amorphous Al2O3 with a surface fluorine density of 7.2 nm⁻², Si atom (bonded to 3 C and Cl) of intact adsorbed SiMe3Cl, coverage = 0.90/nm2 by r2SCAN+rVV10 (remark: one small patch, and a learned potential made the glass; the surface is metastable, as it has a lower form) => smallest bond length d(Si–C) 1.84 Å, Si-C bond length (max) 1.86 Å, d(Si–Cl) 2.18 Å, z coordinate relative to the highest non-hydrogen atom of the slab without adsorbate 1.7 Å
pristine InP(110), Si atom (in C3H9Si; bonded to 3 C, and to P of the surface) of the adsorbed product of the step SiMe3(NMe2) → SiMe3* + NMe2*, coverage = 0.68/nm2 by r2SCAN+rVV10 (remark: the product may have lower forms) => smallest bond length d(Si–C) 1.86 Å, Si-C bond length (max) 1.88 Å, adsorbate–surface Si–P bond length 2.27 Å, z coordinate relative to the highest non-hydrogen atom of the slab without adsorbate 1.7 Å